Computed values

| Formula | Case | Theory | Remark | Quadrupole coupling C_Q of ¹⁷O [MHz] |
|---|---|---|---|---|
| amorphous InGaZnO4 (a-InGaZnO4) | O atom (bonded to 1 In and 2 Ga; 3.51 Å from the defect) at interstitial H (charge +1; as a hydroxyl; nearest metals Ga at 2.5 Å, In at 2.6 Å, In at 2.7 Å, In at 2.9 Å and Ga at 2.9 Å) | HSE06 on r2SCAN geometries | such values missed their lab check; a learned potential made the glass; includes a lasting rearrangement of the glass; the sign means little, as η is near 1 | -3.23 |